DFT results

crystal, symmetry, system, method, result
RbO₈, P4/mmm, "neutral rubidium vacancy defect, 36-atom supercell", r2SCAN+D3(BJ), mean outward relaxation of the nearest neighbours around the defect -0.024 angstrom; largest displacement magnitude among host-lattice atoms 0.064 angstrom
BaLu₂O₄, I4₁/amd, "phosphorus dopant on an oxygen site, substituted fraction x = 1/16", DFT-r2SCAN, total magnetization of the cell 1 μ_B